* zinc-blende GaP in F-43m, Ru on Ga's site: r2SCAN r_min(Ru–P), charge state q = +1 2.29 Å, displacement of Ru from the lattice site in charge state +1 0.05 Å, r_min(Ru–P), charge state q = 0 2.29 Å, displacement of Ru from the lattice site in charge state 0 0.06 Å, r_min(Ru–P), charge state q = -1 2.26 Å, displacement of Ru from the lattice site in charge state -1 0.23 Å